Calculations on In3Ga2Te5 [I4/mmm] with r²SCAN+SOC (remark: doubtful: it includes the strain energy of another functional's geometry) yield a formation energy of -0.3 eV per atom.
With HSE06, we obtain for Zr_Nb (site 2 of 2) in Nb₃Ta₂CN₄ [P-6m2] (site fraction 1/12) an average DOS within approximately ±0.4 eV of the Fermi level of 0.305 states/eV per atom.
Calculations on the (110) facet of Pb₇S₃Se₄ [C2/m] (8.3 Å thin film) with LDA yield a calculated VBM–CBM gap of 1.0 eV.
Calculations on the (110) surface of Sr3CaZn2 [P4/mmm] (8.2 Å film) with PET-OMat-S (machine-learned potential) yield a surface energy γ of 0.4 J/m^2.
Calculations on Al_Au (q = 0) (site 3 of 5) in AlAgAu₁₄ [P4/mmm] (32-atom supercell, referenced to the pure elements) with vdW-DF2 (remark: doubtful: it includes the strain energy of another functional's geometry) yield a formation energy of -1.1 eV.
With r2SCAN, we obtain for TiSi₃O₈ [P3m1] (remark: doubtful: the cell and its end members may not have kept one structure) an energy of mixing ΔE_mix (reference states: SiO₂ and TiO₂, both in space group P63/mmc) of 27.58 meV/atom.
With PBEsol, we obtain for MoW₄Ta₂ [Cm] an average volume per atom of 16 Å³/atom.
With r2SCAN, we obtain for a neutral Mn-on-Ga antisite in Mn2FeGa [P4/mmm] (32-atom cell) (remark: doubtful: it relaxed to a cell whose proportions differ from the given one's by over 8%) an average DOS within approximately ±0.4 eV of the Fermi level of 0.581 states/eV per atom, a near-EF spin polarization of -49.56 %, a total spin moment per cell of 79.1 μ_B and a largest on-site spin moment of 3.655 μ_B.